potassium niobium oxide (R-3) by SevenNet-0 (machine-learned potential) → ΔE (vs. R3m phase) 19.87 meV per atom
InVP2Br2 (P-6m2) by vdW-DF2 → calculated bandgap 0.00 eV
CoNiC₂O₆ (R-3), biaxially strained by -1.6% in the (10-10) plane by PET-OMat-S (machine-learned potential) → atomic volume 9.3 Å³/atom
In4GaAlP6 (Cm) by HSE06 → calculated smallest valence-to-conduction band gap at the same k-point 1.913 eV